{"formula": "m-HfO₂", "case": "N–S defect pair (N_O–S_O), charge 0, spin 1/2, on the O site with 4 Hf at a mean 2.20 Å and the O site with 3 Hf at a mean 2.08 Å, about C1 symmetry, nucleus: O with 4 Hf at 2.14 to 2.30 Å, 5.36 Å from the atom with the most spin", "xc": "DFT-HSE06", "remark": "this charge is never the stable one", "principal ¹⁷O hyperfine value (smallest in size) [MHz]": -4.34, "principal ¹⁷O hyperfine value (middle in size) [MHz]": -4.44, "principal ¹⁷O hyperfine value (largest in size) [MHz]": -10.6, "core-polarization part of the isotropic ¹⁷O hyperfine coupling [MHz]": 1.56}
{"formula": "sapphire (Al₂O₃)", "case": "Mn replacing Al (Mn_Al), charge 0, spin 2, about C1 symmetry, nucleus: O with 3 Al at 1.87 to 2.00 Å and 1 Mn at 1.88 Å, 1.88 Å from the atom with the most spin", "xc": "DFT-HSE06", "principal ¹⁷O hyperfine value (smallest in size) [MHz]": 0.08, "principal ¹⁷O hyperfine value (middle in size) [MHz]": -1.16, "principal ¹⁷O hyperfine value (largest in size) [MHz]": 6.25, "core-polarization part of the isotropic ¹⁷O hyperfine coupling [MHz]": -0.21}
{"formula": "wurtzite ZnO", "case": "Na–Na defect pair (Na_Zn–Na_Zn), charge -1, spin 1/2, about Cs symmetry, nucleus: O with 2 Zn at 1.98 Å and 2 Na at 2.25 to 2.27 Å, with the most spin", "xc": "DFT-HSE06", "principal ¹⁷O hyperfine value (smallest in size) [MHz]": 80.1, "principal ¹⁷O hyperfine value (middle in size) [MHz]": 82.1, "principal ¹⁷O hyperfine value (largest in size) [MHz]": -299, "core-polarization part of the isotropic ¹⁷O hyperfine coupling [MHz]": 108}
{"formula": "monoclinic Ga₂O₃", "case": "Si–Zn defect pair (Si_Ga–Zn_Ga), charge +1, spin 1/2, on the Ga site with 4 O at a mean 1.84 Å and the Ga site with 4 O at a mean 1.84 Å, about C1 symmetry, nucleus: O with 2 Ga at 1.91 to 2.03 Å and 1 Zn at 2.02 Å, with the most spin", "xc": "DFT-HSE06", "principal ¹⁷O hyperfine value (smallest in size) [MHz]": 43.2, "principal ¹⁷O hyperfine value (middle in size) [MHz]": 43.7, "principal ¹⁷O hyperfine value (largest in size) [MHz]": -295, "core-polarization part of the isotropic ¹⁷O hyperfine coupling [MHz]": 97.1}
{"formula": "monoclinic ZrO₂", "case": "Sr–vacancy defect pair (Sr_Zr–V_O), charge +1, spin 1/2, on the O site with 3 Zr at a mean 2.09 Å, about C1 symmetry, nucleus: O with 4 Zr at 2.17 to 2.27 Å, 2.82 Å from the atom with the most spin", "xc": "DFT-HSE06", "remark": "this charge is never the stable one", "principal ¹⁷O hyperfine value (smallest in size) [MHz]": -0.64, "principal ¹⁷O hyperfine value (middle in size) [MHz]": -0.67, "principal ¹⁷O hyperfine value (largest in size) [MHz]": -11.3, "core-polarization part of the isotropic ¹⁷O hyperfine coupling [MHz]": 2.76}
{"formula": "rutile TiO₂", "case": "Rh replacing Ti (Rh_Ti), charge +2, spin 3/2, about C2 symmetry, nucleus: O with 3 Ti at 1.95 to 1.98 Å, 3.53 Å from the atom with the most spin, mean of 4 alike", "xc": "DFT-HSE06", "remark": "the ground state is unsure", "principal ¹⁷O hyperfine value (smallest in size) [MHz]": 0.10, "principal ¹⁷O hyperfine value (middle in size) [MHz]": -0.59, "principal ¹⁷O hyperfine value (largest in size) [MHz]": -2.62, "core-polarization part of the isotropic ¹⁷O hyperfine coupling [MHz]": 0.83}